Simulation summary

We ran r2SCAN on F off-centre on a vacant Rh site in Rh in Fm-3m (periodic simulation cell of 108 sites) (remark: not checked against measurements) and found that its energy gain relative to interstitial fluorine, with any replaced host atom returned to the bulk is 1.48 eV.